Computed values

With HSE06 hybrid DFT, we obtain for HfAu4Zn in Cmmm a calculated band gap of 0.00 eV.